First-principles data

[transition-state theory on r2SCAN+rVV10] Ru(0001), with a quarter layer of O in hcp hollows (2×2), reaction Hf(OtBu)4 → C16H35HfO4* + H* (by C-H scission, on the surface's metal atoms; Hf(OtBu)4 = tetrakis(tert-butoxo)hafnium), 1.76 nm² cell, gas at 10 Pa (remark: this method missed its lab check on sticking probabilities; with estimated vibrations): log10 of the reactive sticking coefficient at 250 °C = 0.0
[transition-state theory on r2SCAN+rVV10] θ-TaN(0001) terminated by a full layer of NH at the next N sites, reaction N-H* + Hf(NMe2)4 → N-Hf(NMe2)3* + HNMe2 (Hf(NMe2)4 = tetrakis(dimethylamido)hafnium), 0.89 nm² slab cell, gas phase at 10 Pa (remark: this method missed its lab check on sticking probabilities; crowded by its periodic images; its electronic state is in doubt): log10 of the reactive sticking coefficient at 250 °C = -7.9
[transition-state theory on rev-vdW-DF2//r2SCAN+rVV10] amorphous Al2O3 film surface with an areal OH density of 7.2/nm², reaction O-H* + MoF6 → O-MoF5* + HF at a full inhibitor layer of acetic acid (bound by AcOH + OH* → C2H3O2* + H2O; 5.4 per nm²), 1.11 nm² slab cell, gas phase at 10 Pa (remark: not checked against measurements; from a constrained structure, not a true saddle; its electronic state is in doubt; one patch of a glass that a learned potential made; the constraint may raise the top; the inhibitors move aside, over an unknown barrier; the reference layer relaxed to a lower form; the slab has a lower form; the true top may be higher; with estimated vibrations): log10 of the reactive sticking coefficient at 400 °C = -24.8
[transition-state theory on r2SCAN+rVV10] bare Cu(111) surface, reaction AlHMe2 → AlMe2* + H* (AlHMe2 = hydridodimethylaluminium) at a full inhibitor layer of aniline (bound by aniline → C6H6N* + ½ H2; 5.4 per nm²), less one molecule per cell,, 1.48 nm² slab cell, gas phase at 10 Pa (remark: not checked against measurements; with estimated vibrations): log10 of the reactive sticking coefficient at 250 °C = 0.0
[transition-state theory on r2SCAN+rVV10] bare W(110), reaction Mo(CO)6 → Mo(CO)5* + CO* at a full inhibitor layer of (dimethylamino)dimethyl(octyl)silane (bound by SiMe2(nOct)(NMe2) → SiC11H26N* + CH3*; 1.3 per nm²), less one molecule per cell,, 1.48 nm² cell, gas at 10 Pa (remark: not checked against measurements; an upper limit; with estimated vibrations): log10 of the reactive sticking coefficient at 250 °C = 0.0
[transition-state theory on rev-vdW-DF2//r2SCAN+rVV10] bare Mo(110) surface, reaction Ta(NtBu)(NMe2)3 → C10H26N4Ta* + H* (by C-H scission; Ta(NtBu)(NMe2)3 = (tert-butylimido)tris(dimethylamido)tantalum) at a full inhibitor layer of butanethiol (bound by BuSH → C4H9S* + ½ H2; 5.9 per nm²), less one molecule per cell,, 1.54 nm² slab cell, gas phase at 10 Pa (remark: not checked against measurements; from a constrained structure, not a true saddle; with estimated vibrations): log10 of the reactive sticking coefficient at 250 °C = -39.9
[transition-state theory on optB88-vdW//r2SCAN+rVV10] amorphous HfO2 film surface with an areal OH density of 6.7/nm², reaction [C6H5N]H* + Hf(NEtMe)4 → [C6H5N]Hf(NEtMe)3* + HNEtMe (Hf(NEtMe)4 = tetrakis(ethylmethylamido)hafnium) at a full inhibitor layer of aniline (bound by aniline + OH* → C6H6N* + H2O; 4.2 per nm²), less one molecule per cell,, 1.19 nm² slab cell, gas phase at 10 Pa (remark: not checked against measurements; one patch of a glass that a learned potential made; with estimated vibrations): log10 of the reactive sticking coefficient at 250 °C = -5.3
[transition-state theory on optB88-vdW//r2SCAN+rVV10] TiN (100), bare, reaction [C6H6N]* + WCl5 → Cl* + [C6H6N]WCl4 at a full inhibitor layer of aniline (bound by aniline → C6H6N* + ½ H2; 4.5 per nm²), 1.78 nm² slab cell, gas phase at 10 Pa (remark: not checked against measurements; from a constrained structure, not a true saddle; the top may be a constrained point on the way into the layer; with estimated vibrations): log10 of the reactive sticking coefficient at 400 °C = -15.3
[transition-state theory on rev-vdW-DF2//r2SCAN+rVV10] bare Rh(111), reaction MoO2Cl2 → MoO2Cl* + Cl* at a full inhibitor layer of (dimethylamino)trimethylsilane (bound by SiMe3(NMe2) → SiC5H14N* + ½ H2; 2.0 per nm²), less one molecule per cell,, 0.99 nm² cell, gas at 10 Pa (remark: not checked against measurements; an upper limit; its electronic state is in doubt; r2SCAN+rVV10's magnetism here may be an artefact; with estimated vibrations): log10 of the reactive sticking coefficient at 400 °C = 0.0
[transition-state theory on rev-vdW-DF2//r2SCAN+rVV10] amorphous TiO2 film surface with an areal OH density of 4.1/nm², reaction O-H* + HfCl4 → O-HfCl3* + HCl at a full inhibitor layer of trimethoxy(propyl)silane (bound by Si(nPr)(OMe)3 + H* → SiC5H13O2* + CH4O; 2.0 per nm²), 1.46 nm² slab cell, gas phase at 10 Pa (remark: not checked against measurements; from a constrained structure, not a true saddle; one patch of a glass that a learned potential made; the rate leaves out the wait in a deeper state, so may be far too fast; the top may be a constrained point on the way into the layer; with estimated vibrations): log10 of the reactive sticking coefficient at 250 °C = -1.9
[transition-state theory on r2SCAN+rVV10] amorphous SiO2 film surface with an areal OH density of 4.1/nm², reaction O-H* + Cu(dmap)2 → O-Cu(dmap)* + Hdmap (Cu(dmap)2 = bis(1-dimethylamino-2-propoxo)copper), 1.45 nm² slab cell, gas phase at 10 Pa (remark: this method missed its lab check on sticking probabilities; no saddle was found; one patch of a glass that a learned potential made; the slab has a lower form): log10 of the reactive sticking coefficient at 250 °C = 0.0
[transition-state theory on r2SCAN+rVV10] hydroxylated m-ZrO2(-111) surface (4.5 bridging OH/nm²), reaction MoCl5 → MoCl4* + Cl* at a full inhibitor layer of butanal (bound by butanal + H* → C4H9O*; 3.0 per nm²), less one molecule per cell,, 1.33 nm² slab cell, gas phase at 10 Pa (remark: not checked against measurements; an unconfirmed saddle; the true top may be higher; with estimated vibrations): log10 of the reactive sticking coefficient at 400 °C = 0.0
[transition-state theory on rev-vdW-DF2//r2SCAN+rVV10] hydroxylated hexagonal La2O3(0001) slab with a surface OH concentration of 10.0 nm⁻², reaction [C6H6N]* + MoCl5 → Cl* + [C6H6N]MoCl4 at a full inhibitor layer of aniline (bound by aniline + OH* → C6H6N* + H2O; 3.3 per nm²), 1.20 nm² slab cell, gas phase at 10 Pa (remark: not checked against measurements; from a constrained structure, not a true saddle; the constraint may raise the top; the slab has a lower form; the surface has many forms, and lower ones may exist; with estimated vibrations): log10 of the reactive sticking coefficient at 400 °C = -2.9
[transition-state theory on optB88-vdW//r2SCAN+rVV10] Si(100)(2×1) saturated with one NH2/H pair per dimer (all NH2 on one side of the row), reaction N-H* + MoOCl4 → N-MoOCl3* + HCl, 1.18 nm² slab cell, gas phase at 10 Pa (remark: r2SCAN+rVV10 missed its lab check on sticking probabilities; the path was followed in a higher electronic state): log10 of the reactive sticking coefficient at 250 °C = 0.0
[transition-state theory on optB88-vdW//r2SCAN+rVV10] bare Pnma-NiSi(010) (b < a, c), reaction [C4H9S]* + MoO2Cl2 → Cl* + [C4H9S]MoO2Cl at a full inhibitor layer of butanethiol (bound by BuSH → C4H9S* + H*; 4.4 per nm²), less one molecule per cell,, 1.13 nm² slab cell, gas phase at 10 Pa (remark: not checked against measurements; the reference layer relaxed to a lower form; the slab has a lower form; with estimated vibrations): log10 of the reactive sticking coefficient at 400 °C = -1.7
[transition-state theory on optB88-vdW//r2SCAN+rVV10] bare Co(0001), reaction [C3H9O3Si]* + MoCl5 → Cl* + [C3H9O3Si]MoCl4* at a full inhibitor layer of trimethoxy(propyl)silane (bound by Si(nPr)(OMe)3 → SiC6H15O3* + ½ H2; 1.4 per nm²), less one molecule per cell,, 1.47 nm² cell, gas at 10 Pa (remark: not checked against measurements; a higher saddle may lie on the way; an upper limit; with estimated vibrations): log10 of the reactive sticking coefficient at 400 °C = 0.0
[transition-state theory on r2SCAN+rVV10] amorphous Si3N4 with 4.3 NH2 and 4.3 NH per nm², reaction N-H* + Ru(EtCp)(NC4H4) → N-Ru(EtCp)* + pyrrole (Ru(EtCp)(NC4H4) = (ethylcyclopentadienyl)(pyrrolyl)ruthenium), 1.16 nm² cell, gas at 10 Pa (remark: this method missed its lab check on sticking probabilities; its edge-sharing tetrahedra may be unusually reactive; one patch of a glass that a learned potential made; the slab has a lower form): log10 of the reactive sticking coefficient at 250 °C = -8.9
[transition-state theory on rev-vdW-DF2//r2SCAN+rVV10] amorphous WO3 with 4.1 OH per nm² (a model of tungsten's native oxide), reaction Ru(PhEt)(Et-chd) → Ru(PhEt)* + Et-chd (Ru(PhEt)(Et-chd) = (1-ethyl-1,4-cyclohexadiene)(ethylbenzene)ruthenium), 1.46 nm² cell, gas at 10 Pa (remark: this method missed its lab check on sticking probabilities; a lower path may exist; an upper limit; from a constrained structure, not a true saddle; one patch of a glass that a learned potential made; with estimated vibrations): log10 of the reactive sticking coefficient at 250 °C = -7.1
[transition-state theory on r2SCAN+rVV10] NiAl (110), bare, reaction [C4H9S]* + MoO2Cl2 → Cl* + [C4H9S]MoO2Cl at a full inhibitor layer of butanethiol (bound by BuSH → C4H9S* + ½ H2; 6.5 per nm²), less one molecule per cell,, 0.92 nm² slab cell, gas phase at 10 Pa (remark: not checked against measurements; from a constrained structure, not a true saddle; the products lie above the transition state; the reference layer relaxed to a lower form; the top may be a constrained point on the way into the layer; with estimated vibrations): log10 of the reactive sticking coefficient at 400 °C = -0.6
[transition-state theory on optB88-vdW//r2SCAN+rVV10] bare Pt(111), reaction [C4H9O3P]H* + Hf(NMe2)4 → [C4H9O3P]Hf(NMe2)3* + HNMe2 (Hf(NMe2)4 = tetrakis(dimethylamido)hafnium) at a full inhibitor layer of butylphosphonic acid (bound by BuPO3H2 → PC4H10O3* + ½ H2; 4.8 per nm²), 1.67 nm² cell, gas at 10 Pa (remark: not checked against measurements; an upper limit; with estimated vibrations): log10 of the reactive sticking coefficient at 250 °C = 0.0
[transition-state theory on rev-vdW-DF2//r2SCAN+rVV10] bare C54-TiSi2(001), reaction MoO2Cl2 → MoO2Cl* + Cl* at a full inhibitor layer of bis(dimethylamino)dimethylsilane (bound by SiMe2(NMe2)2 → SiC4H12N* + C2H6N*; 1.3 per nm²), 1.57 nm² cell, gas at 10 Pa (remark: not checked against measurements; an upper limit; the slab has a lower form; with estimated vibrations): log10 of the reactive sticking coefficient at 400 °C = 0.0
[transition-state theory on HSE06-D3(BJ)//r2SCAN+rVV10] Si0.5Ge0.5(100) with Si-OH and Ge-H on every dimer, zigzagging between the two sides of the row, reaction O-[C3H9Si]* + MoCl5 → O-MoCl4* + [C3H9Si]Cl at a full inhibitor layer of (dimethylamino)trimethylsilane (bound by SiMe3(NMe2) + H* → SiC3H9* + C2H7N; 3.3 per nm²), 1.22 nm² slab cell, gas phase at 10 Pa (remark: not checked against measurements; a higher saddle may lie on the way; an electron may have moved between the precursor and the surface; from a constrained structure, not a true saddle; one random arrangement of the alloy; with estimated vibrations): log10 of the reactive sticking coefficient at 400 °C = -27.3
[transition-state theory on optB88-vdW//r2SCAN+rVV10] native oxide of molybdenum, modeled as amorphous MoO3 with 4.1 OH per nm², reaction O-H* + MoO2Cl2 → O-MoO2Cl* + HCl at a full inhibitor layer of pyridine (bound by pyridine → C5H4N* + H*; 2.0 per nm²), less one molecule per cell,, 1.46 nm² slab cell, gas phase at 10 Pa (remark: not checked against measurements; a lower path may exist; from a constrained structure, not a true saddle; one patch of a glass that a learned potential made; the constraint may raise the top; with estimated vibrations): log10 of the reactive sticking coefficient at 400 °C = -4.4
[transition-state theory on rev-vdW-DF2//r2SCAN+rVV10] TiC (100), bare, reaction [C4H9S]* + Ru(EtCp)2 → EtCp* + [C4H9S]Ru(EtCp) (Ru(EtCp)2 = bis(ethylcyclopentadienyl)ruthenium) at a full inhibitor layer of butanethiol (bound by BuSH → C4H9S* + H*; 2.5 per nm²), less one molecule per cell,, 1.21 nm² slab cell, gas phase at 10 Pa (remark: not checked against measurements; no saddle was found; the products lie above the transition state; with estimated vibrations): log10 of the reactive sticking coefficient at 250 °C = -19.8